Simulation summary

We ran RPBE-D3//r2SCAN+rVV10 on MgCp2 adsorbed on bare anatase TiO2(101) (coverage 0.86 per nm², intact) (remark: not checked against measurements; partly dissociated, with a bond stretched by over 18%) and found that its adsorption energy (negative if bound) is -1.20 eV.
When SO₂ on the (101) face of low-cristobalite SiO₂ bearing 4.9 single silanol groups per nm² (coverage 0.61 per nm², intact) is calculated with HSE06-D3//r2SCAN+rVV10 (remark: the same calculation in r2SCAN+rVV10 missed its lab check), the adsorption energy (negative if bound) is -0.54 eV.
We ran rev-vdW-DF2 on adsorbed SiClI₃ on the Si termination of C49-TiSi₂(021) (indexed with a < c < b) (remark: this method missed its lab check; some starts fell apart, so it may be short-lived) and found that its adsorption energy (negative if bound) is -0.60 eV and its formation energy (against HCl(g), SiH4(g), HI(g) and H2(g)) is -3.36 eV.
We ran rev-vdW-DF2 on TaBr₅(ads) on Al₃Ta(110) with Al termination (remark: this method missed its lab check) and found that its adsorption energy (negative if bound) is -2.36 eV and its formation energy (against Ta(s), HBr(g) and H2(g)) is -6.28 eV.
When Ru(CH2CHCHCH2)(CO)3 adsorbed on Ru(0001) is calculated with rev-vdW-DF2 (remark: this method missed its lab check), the adsorption energy (negative if bound) is -4.23 eV and the formation energy (against Ru(s), CH4(g), H2O(g) and H2(g)) is 6.03 eV.
We ran ωB97M-V//r2SCAN+rVV10 on tBuCOOH adsorbed on amorphous Si3N4 with 4.3 NH2 and 4.3 NH per nm² (coverage 0.86 per nm², intact) (remark: not checked against measurements; one small patch, and a learned potential made the glass; the surface is metastable, as it has a lower form) and found that its adsorption energy (negative if bound) is -1.03 eV.
When W(CO)₆ adsorbed at the bare (1̄11) face of monoclinic ZrO₂ (coverage 0.75 per nm², intact) is calculated with r2SCAN+rVV10 (remark: not checked against measurements), the adsorption energy (negative if bound) is -1.47 eV.
We ran RPBE-D3//r2SCAN+rVV10 on ZnEt2 adsorbed on a free monolayer of MoS2, with one top S in 16 missing (coverage 0.72 per nm², intact) (remark: not checked against measurements) and found that its adsorption energy (negative if bound) is -0.70 eV.